{"formula": "C2H4 adsorbed on amorphous SiO2 functionalized with Si-CH3 groups at 4.1 per nm²", "case": "molecular adsorption, coverage 0.69 nm⁻²", "xc": "r2SCAN+rVV10", "remark": "one small patch, and a learned potential made the glass; at best metastable, as a reacted form is lower in r2SCAN+rVV10", "deformation energy of the surface [eV]": 0.00, "ΔE_def of the adsorbate [eV]": 0.00, "interaction term of the adsorption energy, with adsorbate and surface in their deformed geometries [eV]": -0.32, "nonlocal dispersion contribution to the adsorption energy [eV]": -0.18, "ΔZPE of adsorption [eV]": 0.03, "highest harmonic wavenumber of the adsorbate [cm^-1]": 3216}